trigonal AlIn2Sb3(11-20) surface (P3m1), 4.5 Å thick by DFT (LDA) -> ionization energy 4.99 eV
WMo2 (Fmmm), (001) surface, 20.0 Å film by DFT-PBE -> density of states within about 0.2 eV of the Fermi level 0.714 states/eV per atom
orthorhombic Ge4MoW (Cmme) by DFT-PBE -> density of states within about 0.4 eV of the Fermi level 0.246 states/eV per atom
orthorhombic AlAsIn2Sb2(100) surface (Imm2), 8.8 Å thick by DFT-PBEsol -> electron affinity 3.94 eV
orthorhombic Al8AsSb7 (Fmm2) by PET-OMAD-S (machine-learned potential) -> shear modulus (Hill average) 29.68 GPa, Young's modulus (Hill average) 75.04 GPa, highest zone-centre vibration of the computed cell 339.7 cm⁻¹, Poisson's ratio (Hill average) 0.264, Vickers hardness (empirical estimate) 4.481 GPa, longitudinal speed of sound in a polycrystal 4.698 km/s
rocksalt niobium carbide by DFT-r2SCAN -> density of states within about 0.2 eV of the Fermi level 0.345 states/eV per atom, mean Fermi velocity 8.595 10⁵ m/s
hcp Cd (P63/mmc), (0001) surface, 13.2 Å film by DFT-r2SCAN -> density of states within about 0.2 eV of the Fermi level 0.198 states/eV per atom
monoclinic MgZn(001) surface (C2/m), 13.8 Å thick by DFT-PBE -> density of states within about 0.2 eV of the Fermi level 0.359 states/eV per atom